Computed values

crystal; space group; case; functional; remark; E_form [eV]
ZrTi2N3; P-3m1; neutral N vacancy (next to 3 Ti and 3 Zr), 24-atom cell, from the pure elements; r²SCAN; -; 3.38
Cd6ZnS7; P1; neutral sulfur interstitial, supercell size: 28 atoms, reference: pure elements; PET-MAD-S 1.6 (machine-learned potential); -; 1.42
NaTlO2; R-3m; neutral interstitial copper, supercell size: 28 atoms, reference: pure elements; r²SCAN; -; 2.27
Co3InSnS2; R-3m; neutral antisite sulfur on the indium sublattice, supercell size: 28 atoms, reference: pure elements; PET-OMat-S (machine-learned potential); -; 1.18
Ba2CaWO6; I4/m; neutral Ca vacancy, 40-atom cell, from the pure elements; GGA-PBEsol; -; 9.42
TiGeO4; I4_1/a; neutral oxygen vacancy defect, supercell size: 24 atoms, reference: pure elements; GGA-PBEsol; -; 3.48
ordered Hf1.5Zr0.5Mo0.5W0.5N3; R3; neutral zirconium vacancy defect, supercell size: 48 atoms, reference: pure elements; r²SCAN; doubtful: the cell's symmetry or starting geometry may have kept it from a lower structure; 1.53
ordered Ga0.125Al0.875N; Pmm2; neutral interstitial hydrogen, supercell size: 32 atoms, reference: pure elements; MACE-MPA-0 (machine-learned potential); -; 1.59
MgAl2S2Se2; I4_1md; neutral aluminum vacancy defect, supercell size: 28 atoms, reference: pure elements; r²SCAN; doubtful: it includes the strain energy of another functional's geometry; 5.86
ordered Si0.5Ge2.5N4; Pm; neutral nitrogen vacancy defect (site 2 of 8), supercell size: 28 atoms, reference: pure elements; GGA-PBEsol; doubtful; 2.57
Ge2SbGaTe5; P3m1; neutral Sb-on-Te antisite (next to 3 Ga), 36-atom cell, from the pure elements; MACE-MPA-0 (machine-learned potential); doubtful: it includes the strain energy of another functional's geometry; 0.75
GeSb2Se2Te2; -; neutral antisite antimony on the germanium sublattice in a sheet, supercell size: 28 atoms, reference: pure elements; LDA; doubtful: it includes the strain energy of another functional's geometry; 0.34
ordered AlSe0.75S0.25; Cm; neutral sulfur interstitial, supercell size: 32 atoms, reference: pure elements; PET-OMat-S+D3(BJ) (machine-learned potential); -; -1.20
HfRh3; Pm-3m; neutral Rh vacancy, 32-atom cell, Rh-rich; TPSS; doubtful: it includes the strain energy of another functional's geometry; 3.01
rock-salt SnSe; Fm-3m; neutral Se-on-Sn antisite, 32-atom cell, Se-rich; optB86b-vdW; doubtful: it includes the strain energy of another functional's geometry; 0.77
CdHg2Zn3Te6; P3m1; neutral Cd-on-Hg antisite (site 2 of 2), 36-atom cell, from the pure elements; r²SCAN; doubtful: it includes the strain energy of another functional's geometry; -0.74